Within LAK, Sr$_2$ScNbO$_6$ (I4/m) (+3% [100] uniaxial strain, lateral dimensions fixed) is found to have a calculated minimum vertical band gap of 3.434 eV.

Within PET-OMat-S (machine-learned potential), In$_2$NiSn (Fm$\bar{3}$m) is found to have an elastic constant C$_{11}$ of 42.83 GPa, an elastic constant C$_{12}$ of 66.49 GPa and an elastic constant C$_{44}$ of -25.86 GPa.

Within GGA-PBE, Ga$_6$PAs$_4$Sb (R3) (at the lattice parameters of In$_6$PAs$_4$Sb) is found to have a mean nearest-neighbour (NN) spacing of 2.647 Å and an average of the 4 shortest interatomic distances from the Ga site of 2.696 Å.

Within MACE-MPA-0 (machine-learned potential), barium aluminum tantalate (Fm$\bar{3}$m) is found to have a lowest optical-branch frequency at the BZ center (negative for an imaginary mode) of 132.9 1/cm.